Simulation summary

As measured, SrZrO3 (Pnma) has a formation enthalpy of -422.6 kcal/mol (298 K).
Q: What does PBEsol give for SrZrO$_3$ (space group P4mm, No. 99)?
A: The heat of formation is -3.33 eV per atom.

Q: What does PBEsol give for ordered Na$_{0.5}$Li$_{0.5}$NbO$_3$ (space group R3, No. 146)?
A: The heat of formation is -2.60 eV per atom.

Q: What does PBE give for TaSi$_5$C$_6$ (space group P31m, No. 157)?
A: The heat of formation is -0.05 eV per atom.

Task: estimate the PET-MAD-S 1.6 (machine-learned potential) result for ordered Cd$_{0.5}$Zn$_{0.5}$S$_{0.5}$Se$_{0.5}$ (space group Pmm2, No. 25).
Answer: heat of formation -0.85 eV per atom

Task: estimate the PBE+U result for BaEu2Cu4Si16 (space group I4/mmm).
Answer: heat of formation -0.06 eV per atom

Task: estimate the LDA result for Cr$_2$MnSb$_3$ (space group P-3m1, No. 164) (remark: doubtful: it includes the strain energy of another functional's geometry).
Answer: heat of formation 0.32 eV per atom

Task: estimate the PBEsol result for ordered Zn$_{0.75}$Hg$_{0.25}$S (space group P3m1, No. 156).
Answer: heat of formation -0.63 eV per atom

Q: What does PBE give for ordered Hf$_{0.5}$ZrTi$_{0.5}$N (space group Amm2, No. 38) (remark: doubtful: it includes the strain energy of another functional's geometry)?
A: The heat of formation is -1.25 eV per atom.

Task: estimate the WC result for SnCdGe$_2$N$_4$ (space group Cm, No. 8) (remark: doubtful: it includes the strain energy of another functional's geometry).
Answer: heat of formation 0.03 eV per atom

Task: estimate the SevenNet-l3i5 (machine-learned potential) result for CdGa$_2$S$_2$Se$_2$ (space group C2, No. 5).
Answer: heat of formation -0.66 eV per atom

Task: estimate the r2SCAN result for Fe$_3$Pt$_2$Ni$_3$ (space group P4mm, No. 99) (remark: doubtful: it includes the strain energy of another functional's geometry).
Answer: heat of formation -0.16 eV per atom

Q: What does PBEsol give for ZrTi$_2$Nb$_2$N$_5$ (space group R3m, No. 160) (remark: doubtful: it includes the strain energy of another functional's geometry)?
A: The heat of formation is -1.58 eV per atom.

Q: What does PBE+D3(BJ) give for GaNbTe4 (space group P2/m)?
A: The heat of formation is -0.21 eV per atom.

Q: What does PBEsol give for Au$_7$Zn (space group P2/m, No. 10)?
A: The heat of formation is -0.06 eV per atom.

Task: estimate the PBEsol result for LaLuNi$_2$O$_6$ (space group Imm2, No. 44) (ferromagnetic).
Answer: heat of formation -2.24 eV per atom

Q: What does r2SCAN give for ThFeSe$_3$ (space group Cmcm, No. 63) (remark: doubtful: it includes the strain energy of another functional's geometry)?
A: The heat of formation is -1.12 eV per atom.

Task: estimate the MACE-MPA-0 (machine-learned potential) result for Hf$_2$Zr$_3$VN$_6$ (space group C2, No. 5).
Answer: heat of formation -1.63 eV per atom

Q: What does r2SCAN give for Ta2NbPC2 (space group Pm) (remark: doubtful: it includes the strain energy of another functional's geometry)?
A: The heat of formation is -0.30 eV per atom.

Q: What does r2SCAN give for ordered Ta$_{0.5}$Nb$_{0.5}$P (space group Imm2, No. 44)?
A: The heat of formation is -1.06 eV per atom.

In the lab, ZnSiO3 (phase not stated) shows a formation enthalpy of -294.6 kcal/mol (298 K).
Task: estimate the PBE result for ZnSiO3 (space group Pnma) (remark: doubtful: it includes the strain energy of another functional's geometry).
Answer: heat of formation -1.97 eV per atom

Q: What does MACE-MPA-0 (machine-learned potential) give for ordered Sn$_{0.125}$Si$_{0.875}$C (space group R3m, No. 160)?
A: The heat of formation is -0.09 eV per atom.

In experiments on RuSi (phase not stated), the formation enthalpy is -84.5 kJ/mol (298 K).
Q: What does PBE give for RuSi (space group F-43m, No. 216)?
A: The heat of formation is 0.29 eV per atom.

Task: estimate the r2SCAN result for Pd$_4$Se (space group P-42$_1$c, No. 114).
Answer: heat of formation -0.17 eV per atom

Q: What does PET-MAD-S 1.6 (machine-learned potential) give for NbWMoSi$_6$ (space group Fmm2, No. 42)?
A: The heat of formation is -0.40 eV per atom.